Computed values

formula, space group, theory, "bulk resistivity × MFP, basal plane [10⁻¹⁶ Ω m²]", c-axis resistivity scaling figure of merit (ρ_0λ) [10⁻¹⁶ Ω m²]
Mo2Ta, No. 139, r2SCAN meta-GGA, 8.751, 10.63
PtTe, No. 187, DFT (PBEsol), 17.90, 6.767